Crystal & Symmetry & Case & Functional & Result \\
\hline
W2MoN3 & P3m1 & Zr substituting for W (site 1 of 4), 6.25% Zr & RPBE & density of states within about 0.4 eV of the Fermi level 0.662 states/eV per atom \\
FeBr2 & - & Cu substituting for Fe in a sheet, 8.33% Cu & PBEsol & density of states within about 0.4 eV of the Fermi level 0.851 states/eV per atom; spin polarisation near the Fermi level -93.18 %; net spin moment of the cell 45 μB; largest spin moment on one atom 3.408 μB \\
Ge$_4$NiRu & R-3m, rhombohedral & - & PBEsol & density of states within about 0.4 eV of the Fermi level 0.459 states/eV per atom \\
CN$_2$Nb$_2$Ta & P3m1, trigonal & Pb-on-Nb substitution (next to 3 C and 3 N), 1 in 8 & PBE & density of states within about 0.4 eV of the Fermi level 0.367 states/eV per atom \\
WMo2ReS8 & Pmm2 & neutral S vacancy (next to 1 Mo and 2 W), 24-atom cell & rev-vdW-DF2 & density of states within about 0.4 eV of the Fermi level 0.357 states/eV per atom \\
Hf$_2$N$_3$Ti & Immm, orthorhombic & Ta-on-Hf substitution, 10% Ta & vdW-DF-cx & density of states within about 0.4 eV of the Fermi level 0.384 states/eV per atom \\
A15 GaMo$_3$ & Pm-3n, cubic & Ge-on-Ga substitution, 1 in 8 & PBEsol & density of states within about 0.4 eV of the Fermi level 0.457 states/eV per atom \\
CuAl2-type chromium diantimonide & - & neutral Sb antisite on the Cr site, 24-atom cell & AM05 & density of states within about 0.4 eV of the Fermi level 0.667 states/eV per atom; spin polarisation near the Fermi level 16.02 %; net spin moment of the cell 12.33 μB; largest spin moment on one atom 2.362 μB \\
NiAl (nickel monoaluminide) & R-3m, rhombohedral & neutral Ni antisite on the Al site, under +1.6% of biaxial strain in the (0001) plane ({111} on the underlying cubic axes), 32-atom cell & rev-vdW-DF2 & density of states within about 0.4 eV of the Fermi level 0.565 states/eV per atom \\
CGeSi$_2$ & R3m, rhombohedral & B-on-C substitution, 1 in 7 & LDA & density of states within about 0.4 eV of the Fermi level 0.166 states/eV per atom \\
Nb2WMoS8 & Pmm2 & Bi substituting for Nb (site 1 of 2), 25% Bi & LDA & density of states within about 0.4 eV of the Fermi level 0.417 states/eV per atom \\
CN$_2$Ta$_3$ & Imm2, orthorhombic & - & r2SCAN & density of states within about 0.4 eV of the Fermi level 0.214 states/eV per atom \\